Simulation summary

tetragonal CuInGeSe4 (space group No. 82) was studied in r²SCAN+rVV10 (remark: without LO-TO splitting), where its highest Γ-point phonon frequency equals 272 cm⁻¹.

scandium aluminate perovskite (space group No. 62) was studied in HSE, where its calculated band gap equals 6.61 eV.

monoclinic HfTa2Te6 (space group No. 12) was studied in r²SCAN+rVV10, where its ρ_calc equals 8.61 g/cm^3, its decomposition energy (negative if stable) equals 29 meV per atom, its cohesive energy equals 4.85 eV/atom and its total density of states (TDOS) at E_F equals 0.40 per eV per atom.

In the lab, BiPO4 (monoclinic, P21/c) shows a formation enthalpy of -1173 kJ/mol. Within r²SCAN+rVV10, monoclinic BiPO4 (bismuth phosphate) (space group No. 11) is found to have an E_form of -2.14 eV/atom.